DFT results

AlN, vacancy–germanium complex (VAl–GeAl), charge 0, spin 1, about C1 symmetry, nucleus: Al with 4 N at 1.87 to 1.89 Å, 1.87 Å from the atom with the most spin, the lower in isotropic coupling's size of 2 such | r2SCAN on HSE06 geometries (remark: the isotropic part lacks core polarization) | isotropic ²⁷Al hyperfine coupling a -13.8 MHz | axial ²⁷Al hyperfine coupling b (A∥ = a + 2b) 0.50 MHz